First-principles data

Calculations on Si: silicon with 1 B added and 2 Si removed, structure 3ec260 with PBEsol yield a net change in energy since the start of -2.93 eV.